Calculated properties

r²SCAN with HSE06 band edges gives a H interstitial (H$_{\mathrm{i}}$) in orthorhombic Sr$_{2}$Si (Pnma) (at the chemical potential limit most favorable to the defect) a defect formation energy with E$_{F}$ halfway between the VBM and CBM of 0.67 eV. Experimentally, WN (phase not stated) has a work function of 5 eV (capacitor top electrode material). DFT (r2SCAN) gives a (111)-oriented surface of NbO-type WN (terminated by half a layer of N, with W beneath) a vacuum work function of 5.1 eV. DFT (r2SCAN) predicts that a random alloy of V0.25Ti0.75B2 (P6/mmm) has an average V–B bond length of 2.35 Å and an average Ti–B bond length of 2.36 Å. DFT (r2SCAN) predicts that a neutral missing C atom (v$_{\mathrm{C}}$) in Zr$_{5}$Al$_{3}$C (P6$_{3}$/mcm) (carbon chemical potential at its upper limit) has a formation energy of the unrelaxed defect of 1.79 eV and a ΔM$_{net}$ of 0.0 μB. r²SCAN+rVV10 gives Pd1 Se2 Ti1 (C2/m, monoclinic) an E$_{exf}$ per unit area of 21.3 meV/Å^2, an energy of exfoliation of 61 meV/atom, an exfoliation energy E$_{exf}$ referenced to a more stable stacking sequence of 31.5 meV/Å^2, a monolayer ionization energy of 5.55 eV and an electron affinity of an isolated layer of 4.78 eV. hybrid DFT (HSE06) gives a (01$\bar{1}$20)-oriented surface of CdGa$_{4}$As$_{4}$S (R3m) (S-terminated, with CdGa$_{4}$As$_{4}$ beneath, from the bulk band edges) an EA of 4.2 eV. r²SCAN with HSE06 band edges predicts that a substitutional N impurity at the O site (N$_{\mathrm{O}}$) in TiNb$_{3}$O$_{6}$ (R$\bar{3}$) (18f site, fractional coordinates 0.03, 0.21, 0.67) has a trap level E$_{t}$ − E$_{v}$ (0/-1) of 0.11 eV and a trap depth E$_{c}$ − E$_{t}$ (0/-1) of 1.25 eV. r²SCAN+rVV10 predicts that a (100)-oriented surface of Cd$_{4}$TeSe$_{3}$ (P$\bar{4}$3m) (terminated by half a layer of Cd, with TeSe beneath, from the bulk band edges) has an EA of 4.6 eV. hybrid DFT (HSE06) predicts that a (001)-oriented surface of Ba$_{2}$NiF$_{6}$ (I4/mmm) (F-terminated, with Ba beneath, from the bulk band edges) has an EA of 1.1 eV. DFT (r2SCAN) gives a (100)-oriented surface of MgPdSi (P2$_{1}$/c) (MgSi-terminated, with Pd beneath) a change in distance of the outermost Mg atoms from the slab midplane on relaxation of -0.17 Å and a change in distance of the outermost Si atoms from the slab midplane on relaxation of 0.04 Å. r²SCAN+rVV10 with HSE06 band edges gives antisite As on the Ge sublattice (As$_{\mathrm{Ge}}$) in K$_{2}$GeAs$_{2}$ (Ibam) a number of unpaired electrons per defect of charge +1 of 0.00, a number of unpaired electrons per defect of charge 0 of 1 and a number of unpaired electrons per defect of charge -1 of 0.00. r²SCAN with HSE06 band edges predicts that interstitial Al in GaAl3O6 (P-1) (remark: further charges may be stable) has an E$_{ZPL}$ (hole capture, initial charge +1) of 3.81 eV, a relaxation energy for hole capture in charge state +1 of 1.43 eV, an average phonon energy ⟨ħω⟩ for hole trapping at a defect of charge +1 of 84 meV, a lower bound on the Huang–Rhys factor S for hole capture in charge state +1 of 17.0, a classical activation energy for non-radiative capture of a hole by the defect with charge +1 of 0.99 eV and a peak emission energy E$_{em}$ for hole capture at charge +1 (if radiative) of 2.38 eV.